According to DFT-PBEsol, monoclinic FeNb₂TaZr₂ [C2/m] has a formation energy of -0.09 eV/atom.
According to DFT-HSE06, hexagonal InTi₄GeC₂ [P6̄m2] (remark: doubtful: it includes the strain energy of another functional's geometry) has a formation energy of -0.88 eV/atom.
According to r²SCAN+D3(BJ), rhombohedral SnZnO₃ [R3m] has a formation energy of -1.63 eV/atom.
At the r²SCAN+D3(BJ) level, monoclinic ScSb₅Se₆Te₃ [Cm] shows a formation energy of -0.51 eV/atom.
At the DFT (LDA) level, hexagonal AlAgY [P6̄2m] (remark: doubtful: it includes the strain energy of another functional's geometry) shows a formation energy of -0.47 eV/atom.
At the SOGGA11 level, hexagonal ZnSc₄N₃ [P6₃/mmc] (remark: doubtful: it includes the strain energy of another functional's geometry) shows a formation energy of -1.42 eV/atom.
At the r²SCAN+SOC level, ScRhGe [P-62m] shows a formation energy of -1.06 eV/atom.
According to DFT-r2SCAN, tetragonal CuPdTiHf [P4mm] has a formation energy of -0.39 eV/atom.
At the DFT-r2SCAN level, tetragonal Ga₅InCu₂P₄S₄ [I4̄2m] shows a formation energy of -0.57 eV/atom.
At the MACE-MPA-0 (machine-learned potential) level, trigonal Co₂Rh₃Ru [P3m1] shows a formation energy of 0.07 eV/atom.
According to vdW-DF-C09, trigonal In₂AuNiPd [P3m1] (remark: doubtful: it includes the strain energy of another functional's geometry) has a formation energy of -0.22 eV/atom.
According to MS1, rhombohedral Zr₃ON [R3c] (remark: doubtful: it includes the strain energy of another functional's geometry) has a formation energy of -1.83 eV/atom.
According to r²SCAN+D3(BJ), ScBiSb2S3Te3 [Pm] has a formation energy of -0.63 eV/atom.
At the DFT-PBEsol level, rhombohedral SnGaNiSiO₆ [R3] shows a formation energy of -1.67 eV/atom.
At the DFT-r2SCAN level, HfNb3C2N2 [Cm] shows a formation energy of -1.07 eV/atom.
According to PET-OMAD-S (machine-learned potential), BeGeN2 [I-42d] has a formation energy of -0.77 eV/atom.